Computed values

DFT (PBEsol) gives Co (space group Fm-3m) (in tension along [111], other stresses relaxed) (remark: past the first instability in PBEsol) a ΔV/V_0 at 12.5% tensile strain of 8.4 %, a ΔV/V_0 at 15% tensile strain of 10.2 %, a ΔV/V_0 at 17.5% tensile strain of 12.0 %, a ΔV/V_0 at 20% tensile strain of 13.9 %, a ΔV/V_0 at 22.5% tensile strain of 15.8 % and a ΔV/V_0 at 25% tensile strain of 17.7 %.